amorphous Se$_{39}$Sb$_{29}$Ge$_{23}$Te$_9$ by r²SCAN with HSE06's shift (remark: a learned potential made the glass) → index of refraction at 1550 nm 4.042
amorphous Si63Al22B10Y5 oxynitride with 40% N by r²SCAN with HSE06's shift (remark: a learned potential made the glass) → calculated Tauc optical gap 5.15 eV, index of refraction at 633 nm 1.760
amorphous Bi70Ti30 oxide by r²SCAN+rVV10 (remark: a learned potential made the glass) → density ρ 7.624 g/cc, Young's modulus of elasticity 67.9 GPa, average coordination number of the cations 5.49, avg. bond length 2.208 Å, E$_{form}$ -2.00 eV atom⁻¹
amorphous Ni$_{50}$W$_{24}$Ir$_{14}$B$_{12}$ by r2SCAN meta-GGA (remark: a learned potential made the glass) → density ρ 14.14 g/cc, average coordination number 11.9, avg. bond length 2.545 Å, E$_{form}$ 0.0204 eV atom⁻¹
amorphous Ge36In9As6Se49 by r2SCAN meta-GGA (remark: a learned potential made the glass) → total dielectric constant (electronic + ionic) 19.1
amorphous Zn62W20Ge18 oxide by r2SCAN meta-GGA (remark: a learned potential made the glass) → total dielectric constant (electronic + ionic) 13.4
amorphous B$_{0.5}$Si$_{0.39}$Al$_{0.11}$O$_{0.96}$N$_{0.49}$ by r²SCAN+rVV10 (remark: a learned potential made the glass) → density ρ 2.318 g/cc, Young's modulus of elasticity 92.5 GPa, average coordination number of the cations 3.49, avg. bond length 1.574 Å, E$_{form}$ -2.09 eV atom⁻¹
amorphous HfO$_2$-Ga$_2$O$_3$-ZrO$_2$-Ta$_2$O$_5$ (18.1 mol% ZrO$_2$, 16.3 mol% Ga$_2$O$_3$ and 4.2 mol% Ta$_2$O$_5$, balance HfO$_2$) by r2SCAN meta-GGA (remark: a learned potential made the glass) → total dielectric constant (electronic + ionic) 16.6
amorphous As22Sb5Se73 by r2SCAN meta-GGA (remark: a learned potential made the glass) → total dielectric constant (electronic + ionic) 12.7
amorphous S$_{54}$Ag$_{23}$As$_{23}$ by r²SCAN+rVV10 (remark: a learned potential made the glass) → density ρ 4.405 g/cc, Young's modulus of elasticity 27.8 GPa, average coordination number 3.40, avg. bond length 2.463 Å, E$_{form}$ -0.0605 eV atom⁻¹
amorphous B$_2$O$_3$-doped SiO$_2$ (2.6 mol% B$_2$O$_3$) by r2SCAN meta-GGA (remark: a learned potential made the glass) → total dielectric constant (electronic + ionic) 3.73
amorphous Si$_{0.13}$C$_{0.5}$N$_{0.06}$H$_{0.31}$ (mass density 2.228 g cm⁻³) by r²SCAN with HSE06's shift (remark: a learned potential made the glass; this method failed a lab check: refractive index) → index of refraction at 633 nm 2.471
amorphous Ge35S50Te15 by r²SCAN+rVV10 (remark: a learned potential made the glass) → density ρ 3.521 g/cc, Young's modulus of elasticity 20.5 GPa, average coordination number 2.69, avg. bond length 2.334 Å, E$_{form}$ -0.202 eV atom⁻¹
amorphous Sb$_{50}$S$_{22}$Se$_{16}$As$_{12}$ by r²SCAN with HSE06's shift (remark: a learned potential made the glass) → index of refraction at 1550 nm 4.342
amorphous Zr33B31Cu29Mo7 by r2SCAN meta-GGA (remark: a learned potential made the glass) → density ρ 7.030 g/cc, average coordination number 11.2, avg. bond length 2.670 Å, E$_{form}$ -0.229 eV atom⁻¹
amorphous Ta$_2$O$_5$-GeO$_2$-Bi$_2$O$_3$ (43.8 mol% GeO$_2$ and 8.6 mol% Bi$_2$O$_3$, balance Ta$_2$O$_5$) by r2SCAN meta-GGA (remark: a learned potential made the glass) → total dielectric constant (electronic + ionic) 15.3
amorphous Te$_{45.9}$S$_{36.1}$Ge$_{18}$ by r²SCAN+D3 (remark: a learned potential made the glass) → E$_{form}$ -0.0800 eV atom⁻¹
amorphous S$_{67.2}$Ge$_{18}$Te$_{14.8}$ by r²SCAN+D3 (remark: a learned potential made the glass) → E$_{form}$ -0.106 eV atom⁻¹
amorphous Fe$_{38}$Co$_{27}$B$_{24}$Sc$_{11}$ by r2SCAN meta-GGA (remark: a learned potential made the glass) → density ρ 6.693 g/cc, average coordination number 11.9, avg. bond length 2.492 Å, E$_{form}$ -0.0742 eV atom⁻¹
amorphous Bi$_2$O$_3$-doped TiO$_2$ (18.3 mol% Bi$_2$O$_3$) by r²SCAN+rVV10 (remark: a learned potential made the glass) → density ρ 5.755 g/cc, Young's modulus of elasticity 91.1 GPa, average coordination number of the cations 5.74, avg. bond length 2.073 Å, E$_{form}$ -2.79 eV atom⁻¹
amorphous MgO-doped SiO$_2$ (5 mol% MgO) by HSE06 hybrid DFT (remark: a learned potential made the glass) → calculated bandgap with tail states 6.17 eV
amorphous Si5Se58S37 by r2SCAN meta-GGA (remark: a learned potential made the glass) → total dielectric constant (electronic + ionic) 6.19
amorphous Ge$_{50}$S$_{31}$As$_{19}$ by r²SCAN+rVV10 (remark: a learned potential made the glass) → density ρ 4.239 g/cc, Young's modulus of elasticity 45.8 GPa, average coordination number 3.19, avg. bond length 2.402 Å, E$_{form}$ -0.0517 eV atom⁻¹
amorphous SiO$_2$-Al$_2$O$_3$-ZnO (18.5 mol% ZnO and 15.6 mol% Al$_2$O$_3$, balance SiO$_2$) by r2SCAN meta-GGA (remark: a learned potential made the glass) → total dielectric constant (electronic + ionic) 6.28